Calculated properties

PET-OMat-S (machine-learned potential) run on SrLaIr₄Ge₄ (space group P4/mmm, no. 123), neutral missing Ge atom (site 1 of 2), vs. pure elements, 30 atoms/cell finished: E_f = 2.37 eV
LDA run on MoWPt₆Cu₄ (space group I4/mmm, no. 139) (remark: doubtful: it includes the strain energy of another functional's geometry) finished: alloy formation enthalpy from the P4/mmm parent compounds MoPt₃Cu₂ and WPt₃Cu₂ = -2.004 meV/atom
r2SCAN+rVV10 run on h-TiAl₂, Ag replacing Al (site 1 of 3), 1-in-24 replacement finished: density of states within about 0.4 eV of the Fermi energy = 0.465 states/eV per atom
vdW-DF-cx run on CdI2-type silicon disulfide (space group P3̄m1, no. 164), Fe replacing Si, 1-in-9 replacement finished: M_tot per cell = 2 Bohr magnetons, maximum spin magnetic moment on a single atom = 1.778 Bohr magnetons
r²SCAN run on MnFeB₈ (space group P2/m, no. 10) finished: calculated band gap = 0.00 eV
GGA-PBEsol run on Rb₂PdSSe (space group Imm2, no. 44) finished: average volume per atom = 27.1 Å³ per atom
AM05 run on MgRuO4 (space group P2/c) finished: E_form = -1.47 eV/atom
GGA-PBEsol run on (001) ScSbO₄ surface (space group P2₁/c, no. 14), 10.5 Å slab finished: surface energy per unit area = 1.41 J/m²
GGA-PBEsol run on Mg3Y3AuCu2 (space group P-62m) finished: C33 = 81.59 GPa, C44 = 37.89 GPa, Poisson's ratio (Hill) = 0.350, aggregate compressional wave velocity V_P = 4.137 km s⁻¹, polycrystalline transverse sound velocity = 1.988 km s⁻¹, Debye temperature from elastic wave velocities = 240.4 K
TASK run on (101) Nb₂Si surface (space group I4/mcm, no. 140), 9.8 Å slab finished: density of states within about 0.2 eV of the Fermi energy = 0.667 states/eV per atom
HSE run on Pt4Cu5 (space group I4/mmm), (001) surface, 3.8 Å film (remark: doubtful: it includes the strain energy of another functional's geometry) finished: surface energy per unit area = 1.78 J/m²
r²SCAN run on HgAl₂Se₂ (space group C2/m, no. 12) finished: G_VRH = 10.25 GPa, Hill Young's modulus E_H = 26.19 GPa, Poisson's ratio (Hill) = 0.277, aggregate compressional wave velocity V_P = 2.609 km s⁻¹, polycrystalline transverse sound velocity = 1.449 km s⁻¹, Debye temperature from elastic wave velocities = 158.1 K
GGA-PBEsol run on (110) Hf₅Mn₄Ga surface (space group P4/mmm, no. 123), 6.7 Å slab finished: magnetization M = 0.59 μB per atom
HSE run on angelellite (Fe₄As₂O₁₁) (space group P1̄, no. 2), Sn replacing Fe (site 2 of 2), 1-in-8 replacement (remark: not the ground state; doubtful: it includes the strain energy of another functional's geometry) finished: substitutional energy = 0.94 eV
BEEF-vdW run on Cu2HgSnS2Te2 (space group Fmm2) finished: density of states within about 0.4 eV of the Fermi energy = 0.223 states/eV per atom
HSE run on ScPdIn2 (space group C2/m), Sn substituting for In (12-fold site), 1 in 16 finished: substitutional energy = -0.03 eV
r²SCAN run on Cu₂CdSiSe₄ (space group Pmn2₁, no. 31), Te replacing Cu, 1-in-8 replacement finished: M_tot per cell = 1 Bohr magnetons, maximum spin magnetic moment on a single atom = 0.269 Bohr magnetons
r²SCAN run on CsRb₂Ag₃As₂ (space group R3̄m, no. 166), neutral missing Rb atom, 32 atoms/cell finished: average outward breathing displacement of the defect's nearest neighbours = -0.075 Å, maximum change in position of a host atom = 0.437 Å
mBEEF run on SrTa₄O₁₁ (space group P6₃22, no. 182), Zr replacing Ta (site 2 of 2), 1-in-8 replacement (remark: doubtful: it includes the strain energy of another functional's geometry) finished: substitutional energy = 0.57 eV
PBEsol+DMFT run on (001) Sr₂VN₃ surface (space group C2/c, no. 15), 6.1 Å slab finished: calculated band gap = 2.27 eV
r²SCAN run on SrNiGe3 (space group I4mm) finished: lattice parameter along the a axis = 4.363 Å, lattice parameter c = 9.976 Å
optB88-vdW run on KHgSe, (001)-oriented film, ca. 7 Å thick, in the ordered crystal's own setting, outermost K sites occupied by Cs finished: calculated band gap = 1.26 eV
HSE12s run on CuAuF₅ (space group C2/c, no. 15) finished: calculated widest band gap in the vicinity of the Fermi level = 4.605 eV, calculated gap between the highest occupied and lowest unoccupied levels = 4.605 eV, maximum spin magnetic moment on a single atom = 0.878 Bohr magnetons
GGA-PBEsol run on La₄SbSe₂S (space group Imma, no. 74) finished: E_form = -1.86 eV/atom